Q: What does HSE06 give for orthorhombic Ta6NbWC4N4 (space group Fmm2, No. 42) (remark: doubtful: it includes the strain energy of another functional's geometry)?
A: The mixing energy relative to Ta3NbC2N2 and Ta3WC2N2 in the Pmm2 structure is -2.267 meV/atom.